Simulation summary

[r2SCAN+rVV10] SiF₄ adsorbate on a fluorinated anatase TiO₂(101) slab with 5.2 nm⁻² terminal F and 5.2 nm⁻² bridging F, coverage 0.86 per nm², intact (remark: not checked against measurements): E_ads (negative for stable adsorption) = -0.30 eV
[HSE06-D3//r2SCAN+rVV10] atomic N adsorbed on GaN(10-10), with one F on each top Ga and one H on each top N, coverage 1.01 per nm² (remark: not checked against measurements; at best metastable, as a reacted form is lower in r2SCAN+rVV10; a bond of the surface opens): E_ads (negative for stable adsorption) = -1.07 eV, ΔE_ads relative to ½ N₂(g) = 3.83 eV
[HSE06-D3//r2SCAN+rVV10] O₃ adsorbed on α-cristobalite SiO₂(101) with 4.9 NH₂ per nm², coverage 0.61 per nm², intact (remark: not checked against measurements; the surface is metastable, as it has a lower form; at best metastable, as a reacted form is lower in r2SCAN+rVV10): E_ads (negative for stable adsorption) = -0.17 eV
[r2SCAN+rVV10//rev-vdW-DF2] AlH3(N(CH3)3) adsorbed on Al-terminated θ-CuAl2(001) precovered with 3.3 (Cp) per nm², 1.83 nm² cell (remark: the same calculation in rev-vdW-DF2 missed its lab check on clean surfaces; the surface itself rearranges; an adsorbed state may be short-lived; the search may have missed a lower arrangement of the layer): adsorption energy (negative values indicate binding) = -1.05 eV